formula, space group, case, theory, remark, result
anatase-phase TiO2(001) with 4.7 monodentate OH per nm², -, "band of the Ti-O stretch of OH bonded to Ti (the lower in wavenumber of 2 such; 3 modes per cell), 1.3 nm² cell", r²SCAN+rVV10, the real surface's full reconstruction is left out, bond length averaged over the stretching bonds 1.843 angstrom; bond-parallel Cartesian force constant k∥ between the two bonded atoms 16.7 eV/Å²; relative weight of the specified vibration in the band 77 %
CTa2, "P-3m1, #164", "vacancy-assisted germanium migration, on Ta's site, paired with a vacancy of Ta", RPBE on r²SCAN geometries, not checked against measurements, solute–vacancy binding energy (positive = attractive) 1.54 eV
H interstitial near the Al2O3–Ge(001) interface, -, "0.7 Å into the amorphous Al2O3 from interface 1, the upper (001) face of Ge against Al2O3, bonded to 1 O at charge +1, bonded to 1 O at charge -1, Fermi level at the VBM of Ge, against H2 molecules", HSE06, "one site in one model; includes a wider rearrangement of the stack; the H stays a proton, with its electrons on the stack's own atoms; its depth differs with its charge; not checked against measurements", defect formation energy in charge state -1 -0.92 eV
Ni, "Fm-3m, #225", "freestanding 1.4-nm-thick (111)-oriented thin film, 7 atomic layers", PBEsol, this method missed its lab check on elements' work functions, work function Φ 5.22 eV